DFT results

PBEsol+U predicts that a CuF3Na(001) slab (Pnma) (film 10.7 angstroms in thickness) (remark: doubtful: it includes the strain energy of another functional's geometry) has a surface energy of 0.42 J m⁻².
GGA-PBEsol gives a neutral Ta vacancy defect (site 4 of 5) in RuTa11 (C2/m) (24-atom supercell) a near-Fermi-level density of states (DOS, window half-width ≈ 0.4 eV) of 1.078 states/eV per atom.
HSE06+D3 gives a sheet of ZrS3 (P21/m) (1 layer) a calculated energy band gap of 2.03 eV. In experiments on bulk ZrS3 (monoclinic, P21/m), the optical gap is 2.17 eV (single crystal, optical transmission).
GGA-PBEsol gives Ag3Bi4Pd8Y (I4/mmm) a near-Fermi-level density of states (DOS, window half-width ≈ 0.4 eV) of 0.429 states/eV per atom and an YPd2Bi–AgPd2Bi mixing energy (P4/mmm endmembers as reference) of -7.499 meV per atom.